Computed values

Q: What does LAK on r2SCAN geometries give for As-site-doped GaAs (F-43m) with 6.9×10²⁰ O atoms per cm³ (3.12% of that sublattice) (periodic array of neutral dopants, at the undoped r2SCAN lattice, no spin-orbit coupling) (remark: not checked against measurements; its carriers are neither clearly free nor bound)?
A: The computed mean in-gap impurity-band position ⟨EIB⟩ − E_VBM is 1.07 eV, the computed in-gap impurity band minimum (energy above the VBM) is 0.40 eV, the computed in-gap impurity band maximum above the valence band edge is 1.22 eV, the degree of filling of the impurity band in the forbidden gap is 50 %, the weight of the in-gap impurity states on the O site is 7 % and the percentage of the dopant-induced band in the gap residing on the atoms next to oxygen is 36 %.